{"compound": "gas-phase reaction CH3OH → CH3 + OH", "method": "a collision-limit estimate on r2SCAN-D4//PBE0-D3(BJ) with Lindemann falloff", "remark": "not checked against measurements", "decadic logarithm of the maximum rate coefficient in s⁻¹ at 300 °C in 100 Pa of N2": -17.9}
{"compound": "O vacancy in the vicinity of the a-Al2O3/a-ZrO2 interface", "system": "at a depth of 2.0 Å in amorphous Al2O3 from interface 2, with 3 Al and 1 Zr nearest neighbors", "method": "HSE06 hybrid DFT", "remark": "one site in one model; a metastable level; includes a wider rearrangement of the stack; not converged with the cell's size; a lower structure may be missing; this method missed its lab check", "thermodynamic charge-state transition energy (+2/+1) measured from the valence band top of amorphous ZrO2 [eV]": 4.57, "EC − Et (+2/+1, a-ZrO2) [eV]": 0.50, "thermodynamic charge-state transition energy (+2/+1) measured from the valence band top of amorphous Al2O3 [eV]": 4.23, "EC − Et (+2/+1, a-Al2O3) [eV]": 1.20}
{"compound": "c-BAs", "system": "Mo on the B site (MoB)", "method": "DD-RSH-CAM", "most positive stable charge state [e]": 1, "minimum stable charge q_min [e]": -1}
{"compound": "a-Si3N4 surface bearing 4.3 NH2 groups and 4.3 NH groups per nm²", "system": "HfCl4 adsorbed on a full inhibitor layer of HCOOH (bound by HCOOH + NH2* → CHO2* + NH3; 4.3 per nm²), less one molecule per cell,, supercell area of 1.16 nm²", "method": "ωB97M-V//r2SCAN+rVV10", "remark": "not checked against measurements; one patch of a glass that a learned potential made; the slab has a lower form", "non-dissociative adsorption energy (negative if bound) [eV]": -1.67}
{"compound": "SiHCl3 adsorbed on the amorphous InGaZnO4 surface carrying 6.9 OH per square nanometre", "system": "coverage 0.86 per nm², reacted: split into SiHCl2 (on O) and Cl (on Ga), 1 Si-Cl bond opened", "method": "ωB97M-V//r2SCAN+rVV10", "remark": "not checked against measurements; one small patch, and a learned potential made the glass; the surface is metastable, as it has a lower form; other products may be lower", "reaction energy for chemisorption from the gas, with reaction at the surface (negative = exothermic) [eV]": -2.28}
{"compound": "bare TiN(100)", "system": "reaction WF6 → WF5* + F*, 1.16 nm² cell, gas at 10 Pa", "method": "transition-state theory on rev-vdW-DF2//r2SCAN+rVV10", "remark": "this method missed its lab check on sticking probabilities; the path was followed in a higher electronic state", "Arrhenius activation energy of the surface reaction starting from the adsorbed state at 250 °C [eV]": 0.58, "log10 of the first-order rate constant for reaction of the adsorbed species, in s⁻¹, at 250 °C": 7.6, "log10 kr (reverse reaction, kr in s⁻¹) at 250 °C": -4.5, "log10 of the reactive uptake coefficient at 250 °C": 0.0}
{"compound": "amorphous In-Ga-Zn-O (In:Ga:Zn = 4:2:3)", "system": "In atom (bonded to 6 O; 2.34 Å from the defect) at interstitial H (charge -1; as a hydroxyl; nearest metals In at 2.3 Å, Zn at 2.5 Å, In at 2.6 Å, Zn at 2.8 Å and In at 2.9 Å)", "method": "r2SCAN meta-GGA", "remark": "such values missed their lab check, which had only other elements; a learned potential made the glass; metals trap two of the electrons, and in HSE06 such forms are almost never as stable as charge +1; includes a lasting rearrangement of the glass", "¹¹⁵In nuclear quadrupole coupling constant (C_Q) [MHz]": 189, "EFG tensor asymmetry": 0.63}
{"compound": "pseudomorphic Ir film on Ta(110)", "system": "1 ML", "method": "r2SCAN+rVV10", "surface work function [eV]": 4.65, "closest film–substrate contact to Ta, first film layer [angstrom]": 2.57, "Bader partial charge per atom in the first layer [e]": -0.67, "layer-resolved Hirshfeld spin moment per atom of the top layer, absolute value [μB]": 0.25, "d-band center (εd) of the topmost layer relative to EF [eV]": -1.90}